Computed values

At the r2SCAN level, the Ca-Zn-Sn compound Ca2Zn2Sn3 (Cmcm) shows a CIELAB lightness of 81, an a* value of 0.00, a CIE 1976 b* coordinate of 1 and a CIELAB chroma of 1.
According to r2SCAN, AtKO6Sr2 (R-3) has a magnitude of the O quadrupole coupling constant of 8.48 MHz and a highest pure quadrupole resonance frequency of oxygen of 2.54 MHz.
At the r2SCAN level, Sc5PtAg4 (P4/mmm) shows an electronic density of states at the Fermi level N(EF) of 0.65 per eV per atom.
According to r2SCAN+rVV10, cesium potassium protactinium selenide (Cs2KPaSe4) (P2/m) has an electron effective mass along the b axis of 2.8 mₑ and an effective electron mass m*e (∥ [101]) of 22 mₑ.